DFT results

compound; symmetry; functional; result
AlCoO3; R3c, No. 161; first-order quasi-harmonic phonons in HSE06 (with r²SCAN's k-mesh correction); "HSE06 equilibrium volume at 300 K with phonon contributions 8.52 Å³ per atom; proportion of the positive thermal expansion contribution cancelled by negative-Grüneisen phonons at 300 K in HSE06 0.00 %"
GaSiPN4; R-3, No. 148; first-order quasi-harmonic phonons in HSE06 (with r²SCAN's k-mesh correction); "HSE06 equilibrium volume at 300 K with phonon contributions 10.83 Å³ per atom; proportion of the positive thermal expansion contribution cancelled by negative-Grüneisen phonons at 300 K in HSE06 11 %; linear thermal expansion coefficient along the a axis at 300 K (HSE06) 0.9 10⁻⁶/K; HSE06 αb at 300 K 0.9 10⁻⁶/K; c-axis CTE (HSE06, 300 K) 2.4 10⁻⁶/K; minimum linear thermal expansion coefficient over all directions at 300 K (HSE06) 0.9 10⁻⁶/K"
Mg4P6ON12; I-43m, No. 217; first-order quasi-harmonic phonons in HSE06 (with r²SCAN's k-mesh correction); "HSE06 equilibrium volume at 300 K with phonon contributions 11.59 Å³ per atom; proportion of the positive thermal expansion contribution cancelled by negative-Grüneisen phonons at 300 K in HSE06 6 %"